First-principles data

PBE0-D3(BJ)//ωB97X-D3(BJ) gives gaseous WClBr3 (name: tribromochlorotungsten) (remark: the singlet is spin-contaminated, so the true gap is probably about twice this) a singlet–triplet splitting ΔEST (singlet minus triplet, no ZPE) of 0.32 eV.
ωB97M-V//ωB97X-D3(BJ) predicts that gaseous Mo(NH2)3⁻ (triplet, anion of: triamidomolybdenum) (remark: the singlet is spin-contaminated, so the true gap is probably about twice this) has a singlet–triplet splitting ΔEST (singlet minus triplet, no ZPE) of 0.44 eV.
r2SCAN-D4//ωB97X-D3(BJ) gives gaseous Si(OSiH3)⁻ (triplet, anion of: (siloxo)silicon) (remark: the singlet is spin-contaminated, so the true gap is probably about twice this) a singlet–triplet splitting ΔEST (singlet minus triplet, no ZPE) of 0.18 eV.
B2GP-PLYP-D3(BJ)//ωB97X-D3(BJ) gives gaseous ZrH3⁻ (triplet, anion of: zirconium trihydride) (remark: the singlet is spin-contaminated, so the true gap may differ much; a ground state's spin is unsure) a singlet–triplet splitting ΔEST (singlet minus triplet, no ZPE) of 0.04 eV.
PBE0-D3(BJ)//ωB97X-D3(BJ) predicts that gaseous RhOBr (name: bromooxorhodium) (remark: the singlet is spin-contaminated, so the true gap is probably about twice this) has a singlet–triplet splitting ΔEST (singlet minus triplet, no ZPE) of 0.24 eV.
r2SCAN-D4//ωB97X-D3(BJ) predicts that gaseous Bi(NMe2) (name: (dimethylamido)bismuth) (remark: the singlet is spin-contaminated, so the true gap may differ much; a ground state's spin is unsure) has a singlet–triplet splitting ΔEST (singlet minus triplet, no ZPE) of 0.17 eV.
r2SCAN-D4//ωB97X-D3(BJ) predicts that gaseous TaH3 (name: tantalum trihydride) (remark: the singlet is spin-contaminated, so the true gap is probably about twice this) has a singlet–triplet splitting ΔEST (singlet minus triplet, no ZPE) of 0.15 eV.
B2GP-PLYP-D3(BJ)//ωB97X-D3(BJ) gives gaseous TaI4⁻ (triplet, anion of: tantalum tetraiodide) (remark: the singlet is spin-contaminated, so the true gap is probably about twice this) a singlet–triplet splitting ΔEST (singlet minus triplet, no ZPE) of 0.30 eV.
r2SCAN-D4//ωB97X-D3(BJ) gives gaseous CuCp(OH)⁺ (triplet, cation of: (cyclopentadienyl)(hydroxo)copper) (remark: the singlet is spin-contaminated, so the true gap is probably about twice this) a singlet–triplet splitting ΔEST (singlet minus triplet, no ZPE) of 0.22 eV.
r2SCAN-D4//ωB97X-D3(BJ) gives gaseous TiCl(OEt) (name: chloro(ethoxo)titanium) (remark: the singlet is spin-contaminated, so the true gap is probably about twice this) a singlet–triplet splitting ΔEST (singlet minus triplet, no ZPE) of 0.44 eV.
PBE0-D3(BJ)//ωB97X-D3(BJ) gives gaseous MoF2(NH2)⁺ (triplet, cation of: amidodifluoromolybdenum) (remark: the singlet is spin-contaminated, so the true gap is probably about twice this) a singlet–triplet splitting ΔEST (singlet minus triplet, no ZPE) of 0.32 eV.
B2GP-PLYP-D3(BJ)//ωB97X-D3(BJ) gives gaseous TiH⁺ (triplet, cation of: titanium monohydride) (remark: the singlet is spin-contaminated, so the true gap is probably about twice this) a singlet–triplet splitting ΔEST (singlet minus triplet, no ZPE) of 0.54 eV.